G0W0@ωB97X-D3(BJ)//ωB97X-D3(BJ) gives gaseous Ni(dmamp)2 (name: bis(1-dimethylamino-2-methyl-2-propoxo)nickel) (remark: not checked against measurements) a binding energy of occupied level 7, counted from the highest, with levels of like energy grouped of 9.6 eV, a binding energy of occupied level 8, counted from the highest, with levels of like energy grouped of 9.6 eV, a binding energy of occupied level 9, counted from the highest, with levels of like energy grouped of 9.7 eV, a binding energy of occupied level 10, counted from the highest, with levels of like energy grouped of 11.0 eV, a binding energy of occupied level 11, counted from the highest, with levels of like energy grouped of 11.8 eV and a binding energy of occupied level 12, counted from the highest, with levels of like energy grouped of 12.0 eV.

G0W0@ωB97X-D3(BJ)//ωB97X-D3(BJ) predicts that gaseous IrCl(OH) (name: chloro(hydroxo)iridium) (remark: not checked against measurements) has a binding energy of occupied level 7, counted from the highest, with levels of like energy grouped of 11.8 eV, a binding energy of occupied level 8, counted from the highest, with levels of like energy grouped of 12.4 eV, a binding energy of occupied level 9, counted from the highest, with levels of like energy grouped of 12.6 eV, a binding energy of occupied level 10, counted from the highest, with levels of like energy grouped of 12.7 eV, a binding energy of occupied level 11, counted from the highest, with levels of like energy grouped of 12.8 eV and a binding energy of occupied level 12, counted from the highest, with levels of like energy grouped of 13.8 eV.

G0W0@ωB97X-D3(BJ)//ωB97X-D3(BJ) gives gaseous GeH3Ph (name: phenylgermane) a binding energy of occupied level 7, counted from the highest, with levels of like energy grouped of 14.6 eV, a binding energy of occupied level 8, counted from the highest, with levels of like energy grouped of 15.2 eV, a binding energy of occupied level 9, counted from the highest, with levels of like energy grouped of 15.5 eV, a binding energy of occupied level 10, counted from the highest, with levels of like energy grouped of 17.0 eV, a binding energy of occupied level 11, counted from the highest, with levels of like energy grouped of 18.3 eV and a binding energy of occupied level 12, counted from the highest, with levels of like energy grouped of 19.7 eV.

G0W0@ωB97X-D3(BJ)//ωB97X-D3(BJ) predicts that gaseous Rh(CO)3 (name: tricarbonylrhodium) (remark: not checked against measurements) has a binding energy of occupied level 7, counted from the highest, with levels of like energy grouped of 10.1 eV, a binding energy of occupied level 8, counted from the highest, with levels of like energy grouped of 10.3 eV, a binding energy of occupied level 9, counted from the highest, with levels of like energy grouped of 14.7 eV, a binding energy of occupied level 10, counted from the highest, with levels of like energy grouped of 15.9 eV, a binding energy of occupied level 11, counted from the highest, with levels of like energy grouped of 16.3 eV and a binding energy of occupied level 12, counted from the highest, with levels of like energy grouped of 16.6 eV.

G0W0@ωB97X-D3(BJ)//ωB97X-D3(BJ) gives gaseous GeMe3(NC4H8) (name: trimethyl(pyrrolidino)germane) a binding energy of occupied level 7, counted from the highest, with levels of like energy grouped of 13.7 eV, a binding energy of occupied level 8, counted from the highest, with levels of like energy grouped of 14.2 eV, a binding energy of occupied level 9, counted from the highest, with levels of like energy grouped of 14.7 eV, a binding energy of occupied level 10, counted from the highest, with levels of like energy grouped of 15.0 eV, a binding energy of occupied level 11, counted from the highest, with levels of like energy grouped of 16.3 eV and a binding energy of occupied level 12, counted from the highest, with levels of like energy grouped of 17.0 eV.

G0W0@ωB97X-D3(BJ)//ωB97X-D3(BJ) gives gaseous MoO2ClI (name: chloroiododioxomolybdenum) (remark: not checked against measurements) a binding energy of occupied level 7, counted from the highest, with levels of like energy grouped of 14.1 eV, a binding energy of occupied level 8, counted from the highest, with levels of like energy grouped of 14.7 eV, a binding energy of occupied level 9, counted from the highest, with levels of like energy grouped of 14.8 eV, a binding energy of occupied level 10, counted from the highest, with levels of like energy grouped of 15.2 eV, a binding energy of occupied level 11, counted from the highest, with levels of like energy grouped of 15.5 eV and a binding energy of occupied level 12, counted from the highest, with levels of like energy grouped of 21.7 eV.

G0W0@ωB97X-D3(BJ)//ωB97X-D3(BJ) predicts that gaseous PH2(vinyl) (name: vinylphosphine) has a binding energy of occupied level 7, counted from the highest, with levels of like energy grouped of 18.6 eV.

G0W0@ωB97X-D3(BJ)//ωB97X-D3(BJ) predicts that gaseous SiMe(OEt)2 (name: diethoxo(methyl)silicon) (remark: not checked against measurements) has a binding energy of occupied level 7, counted from the highest, with levels of like energy grouped of 11.9 eV, a binding energy of occupied level 8, counted from the highest, with levels of like energy grouped of 12.1 eV, a binding energy of occupied level 9, counted from the highest, with levels of like energy grouped of 12.5 eV, a binding energy of occupied level 10, counted from the highest, with levels of like energy grouped of 13.4 eV, a binding energy of occupied level 11, counted from the highest, with levels of like energy grouped of 13.7 eV and a binding energy of occupied level 12, counted from the highest, with levels of like energy grouped of 14.0 eV.